{"compound": "electron-induced heterolytic cleavage IrF₂ → IrF⁺ + F⁻ in the gas phase", "method": "PBE0-D3(BJ)//ωB97X-D3(BJ)", "remark": "not checked against measurements", "thermodynamic threshold energy at 0 K [eV]": 10.99}
{"compound": "BCl₂⁺ + GeH₃ + 2e⁻ channel in electron ionization of gas-phase B(GeH₃)Cl₂", "method": "ωB97M-V//ωB97X-D3(BJ)", "remark": "not checked against measurements", "thermodynamic threshold energy at 0 K [eV]": 10.70}
{"compound": "Cl atom elimination from TaFCl₂ upon gas-phase electron capture to leave the TaFCl⁻ anion", "method": "r2SCAN-D4//ωB97X-D3(BJ)", "remark": "not checked against measurements; a ground state's spin is unsure", "thermodynamic threshold energy at 0 K [eV]": 3.82}
{"compound": "gas-phase dissociative attachment (e + SeBr(NH₂) → NH₂ + SeBr⁻)", "method": "B2GP-PLYP-D3(BJ)//ωB97X-D3(BJ)", "remark": "not checked against measurements", "thermodynamic threshold energy at 0 K [eV]": 0.09}
{"compound": "gas-phase dissociative ionization e⁻ + Se(OH)(OiPr) → Se(OH) + OiPr⁺ (rearranged) + 2 e⁻", "method": "CCSD(T)//ωB97X-D3(BJ)", "remark": "not checked against measurements", "thermodynamic threshold energy at 0 K [eV]": 8.27}
{"compound": "the gas-phase ion-pair formation e⁻ + GeOI2 → GeI2⁺ + O⁻ + e⁻", "method": "ωB97M-V//ωB97X-D3(BJ)", "remark": "not checked against measurements", "thermodynamic threshold energy at 0 K [eV]": 10.91}
{"compound": "gas-phase ion-pair formation e⁻ + GaCl2(OSiMe3) → GaCl(OSiMe3)⁺ (rearranged) + Cl⁻ + e⁻", "method": "r2SCAN-D4//ωB97X-D3(BJ)", "remark": "not checked against measurements", "thermodynamic threshold energy at 0 K [eV]": 6.68}
{"compound": "the gas-phase ion-pair formation e⁻ + ZnEt(OMe) → Zn(OMe)⁻ + C2H5⁺ + e⁻", "method": "CCSD(T)//ωB97X-D3(BJ)", "remark": "not checked against measurements", "thermodynamic threshold energy at 0 K [eV]": 9.48}
{"compound": "gas-phase dissociative electron attachment e⁻ + AlH2(iBu) → AlH(iBu)⁻ + H", "method": "B2GP-PLYP-D3(BJ)//ωB97X-D3(BJ)", "remark": "not checked against measurements", "thermodynamic threshold energy at 0 K [eV]": 2.57}
{"compound": "gas-phase dissociative electron attachment e⁻ + PH2(OSiMe3) → PH(OSiMe3) + H⁻", "method": "PBE0-D3(BJ)//ωB97X-D3(BJ)", "remark": "not checked against measurements", "thermodynamic threshold energy at 0 K [eV]": 2.52}
{"compound": "electron-induced heterolytic cleavage BHFCl → BHF⁺ + Cl⁻ in the gas phase", "method": "ωB97M-V//ωB97X-D3(BJ)", "remark": "not checked against measurements", "thermodynamic threshold energy at 0 K [eV]": 9.62}
{"compound": "the gas-phase dissociative electron attachment e⁻ + SiH2(CO) → SiH2⁻ + CO", "method": "r2SCAN-D4//ωB97X-D3(BJ)", "remark": "not checked against measurements", "thermodynamic threshold energy at 0 K [eV]": 0.13}
{"compound": "gas-phase dissociative ionization e⁻ + ZnMe(NHMe) → ZnMe + NHMe⁺ (rearranged) + 2 e⁻", "method": "ωB97M-V//ωB97X-D3(BJ)", "remark": "not checked against measurements", "thermodynamic threshold energy at 0 K [eV]": 9.19}
{"compound": "OH⁺ + Pb + 2e⁻ fragmentation channel of gas-phase Pb(OH) under electron ionization", "method": "PBE0-D3(BJ)//ωB97X-D3(BJ)", "remark": "not checked against measurements; an atom's spin-orbit lowering may be too small", "thermodynamic threshold energy at 0 K [eV]": 15.72}
{"compound": "the gas-phase dissociative ionization e⁻ + AlH(AsH3) → Al(AsH3)⁺ + H + 2 e⁻", "method": "r2SCAN-D4//ωB97X-D3(BJ)", "remark": "not checked against measurements; the neutral has a lower form", "thermodynamic threshold energy at 0 K [eV]": 8.50}
{"compound": "the gas-phase dissociative electron attachment e⁻ + TaCl4(NMe2) → TaCl4⁻ + NMe2", "method": "B2GP-PLYP-D3(BJ)//ωB97X-D3(BJ)", "remark": "not checked against measurements; a ground state's spin is unsure", "thermodynamic threshold energy at 0 K [eV]": 1.72}
{"compound": "gas-phase dissociative electron attachment e⁻ + SiMe(NMe2)3 → SiMe(NMe2)2 + NMe2⁻", "method": "PBE0-D3(BJ)//ωB97X-D3(BJ)", "remark": "not checked against measurements", "thermodynamic threshold energy at 0 K [eV]": 3.55}
{"compound": "gas-phase dissociative electron attachment e⁻ + Ir(Me-amd)2 → Ir(Me-amd) + Me-amd⁻", "system": "Me-amd: N,N'-dimethylacetamidinato", "method": "PBE0-D3(BJ)//ωB97X-D3(BJ)", "remark": "not checked against measurements", "thermodynamic threshold energy at 0 K [eV]": 3.46}
{"compound": "F⁺ fragment ion production via e⁻ + GeF₃(OH) → GeF₂(OH) + F⁺ + 2e⁻ in the gas phase", "method": "CCSD(T)//ωB97X-D3(BJ)", "remark": "not checked against measurements", "thermodynamic threshold energy at 0 K [eV]": 22.82}
{"compound": "dissociative electron attachment to gas-phase HfClBr₂ yielding Cl⁻ and HfBr₂", "method": "ωB97M-V//ωB97X-D3(BJ)", "remark": "not checked against measurements; spin-contaminated", "thermodynamic threshold energy at 0 K [eV]": 1.46}
{"compound": "gas-phase dissociative ionization e⁻ + Si(OH)(OEt)2 → Si(OEt)2 + OH⁺ + 2 e⁻", "method": "B2GP-PLYP-D3(BJ)//ωB97X-D3(BJ)", "remark": "not checked against measurements", "thermodynamic threshold energy at 0 K [eV]": 16.30}
{"compound": "F⁺ fragment ion production via e⁻ + (COF)₂ → OCFCO + F⁺ + 2e⁻ in the gas phase", "system": "parent molecule: oxalyl fluoride", "method": "PBE0-D3(BJ)//ωB97X-D3(BJ)", "thermodynamic threshold energy at 0 K [eV]": 22.29}
{"compound": "gas-phase dissociative ionization e⁻ + SiHMeCl → SiHCl + CH3⁺ + 2 e⁻", "method": "B2GP-PLYP-D3(BJ)//ωB97X-D3(BJ)", "remark": "not checked against measurements", "thermodynamic threshold energy at 0 K [eV]": 12.24}
{"compound": "gas-phase ion-pair formation e⁻ + SiF2(OSiMe3) → SiF2⁻ + OSiMe3⁺ (rearranged) + e⁻", "method": "PBE0-D3(BJ)//ωB97X-D3(BJ)", "remark": "not checked against measurements", "thermodynamic threshold energy at 0 K [eV]": 9.31}
{"compound": "gas-phase dissociative electron attachment e⁻ + Ru(MeCp)(NH2) → Ru(NH2)⁻ + MeCp", "method": "B2GP-PLYP-D3(BJ)//ωB97X-D3(BJ)", "remark": "not checked against measurements; a ground state's spin is unsure", "thermodynamic threshold energy at 0 K [eV]": 4.15}
{"compound": "gas-phase dissociative electron attachment e⁻ + ScCl2(OMe) → ScCl(OMe)⁻ + Cl", "method": "r2SCAN-D4//ωB97X-D3(BJ)", "remark": "not checked against measurements", "thermodynamic threshold energy at 0 K [eV]": 4.36}
{"compound": "the gas-phase dissociative ionization e⁻ + SnH3(SMe) → SnH3⁺ + SMe + 2 e⁻", "method": "B2GP-PLYP-D3(BJ)//ωB97X-D3(BJ)", "remark": "not checked against measurements", "thermodynamic threshold energy at 0 K [eV]": 10.47}
{"compound": "SiCl₃⁺ + Co(CO)₃ + 2e⁻ fragmentation channel of gas-phase Co(SiCl₃)(CO)₃ under electron impact", "method": "ωB97M-V//ωB97X-D3(BJ)", "remark": "not checked against measurements; the double hybrid and the other functionals disagree", "thermodynamic threshold energy at 0 K [eV]": 9.97}
{"compound": "gas-phase dissociative attachment (e + GeF(OH)₂ → OH + GeF(OH)⁻)", "method": "B2GP-PLYP-D3(BJ)//ωB97X-D3(BJ)", "remark": "not checked against measurements", "thermodynamic threshold energy at 0 K [eV]": 1.62}
{"compound": "gas-phase dissociative electron attachment e⁻ + ZrCl2(NMe2)2 → ZrCl2(NMe2) + NMe2⁻", "method": "r2SCAN-D4//ωB97X-D3(BJ)", "remark": "not checked against measurements", "thermodynamic threshold energy at 0 K [eV]": 3.20}
{"compound": "gas-phase dissociative ionization e⁻ + MgCl(NMe2) → Mg(NMe2) + Cl⁺ + 2 e⁻", "method": "PBE0-D3(BJ)//ωB97X-D3(BJ)", "remark": "not checked against measurements", "thermodynamic threshold energy at 0 K [eV]": 17.66}
{"compound": "the gas-phase dissociative electron attachment e⁻ + AsH3 → AsH2 + H⁻", "method": "B2GP-PLYP-D3(BJ)//ωB97X-D3(BJ)", "remark": "not checked against measurements", "thermodynamic threshold energy at 0 K [eV]": 2.52}